the reaction Zr(CH3O)(MeCp)2(CH3)* → Zr(cyclo[C(CH2)CHCHCHCH])(CH3O)(MeCp)(CH3)* + H* on Si-terminated ZrSi2(021) (axes c < a < b) was studied in rev-vdW-DF2 (remark: this method puts whole depositions too far uphill), where its reaction energy (each species adsorbed separately) equals -0.06 eV.
Within B3LYP-D4/C-PCM with no outer waters, [Ca(C$_3$H$_2$O$_4$)(OH)(H$_2$O)$_5$]⁻ dissolved in water (capped trigonal prismatic, singlet, ligand bound by 1 carboxyl O; ligand, in any protonation state: malonate) is found to have a bond length from Ca to the ligand's carboxyl O of 2.355 Å, a bond length from Ca to hydroxide of 2.401 Å, a shortest bond length from Ca to water of 2.429 Å and a longest bond length from Ca to water of 2.515 Å.
Si$_2$H$_6$ on the fully Si–CH$_3$ terminated Si(111) surface (molecular adsorption, coverage 0.87 nm⁻²) was studied in r2SCAN+rVV10 (remark: some Bader basins are ill defined), where its net Bader charge on the adsorbate equals 0.00 e.
An ordered monolayer of the phosphonic acid C10H6F17O3P (R-PO(OH)2 → RPO3* + H2, R = 1H,1H,2H,2H-perfluorodecyl) on bare Pt(111) (3 molecules per nm², 1 per cell) was studied in rev-vdW-DF2 (remark: this kind of calculation missed its lab check; such tilts were far too large), where its tilt of the tails from the surface normal equals 46 degrees.